Computed values

crystal, space group, case, method, remark, principal ¹⁷⁷Hf hyperfine value (smallest in size) [MHz], principal ¹⁷⁷Hf hyperfine value (middle in size) [MHz], principal ¹⁷⁷Hf hyperfine value (largest in size) [MHz]
polar orthorhombic hafnium(IV) oxide, "Pca21, orthorhombic", "complex formed by La replacing Hf and La replacing Hf (LaHf–LaHf), charge -1, spin 1/2, about C1 symmetry, nucleus: Hf with 7 O at 2.03 to 2.23 Å, 2.23 Å from the atom with the most spin", HSE06, this charge is never the stable one; the defect's images may have set the spin's place; the electron may be partly the host's own; the isotropic part lacks core polarization, -8.01, -8.64, -9.04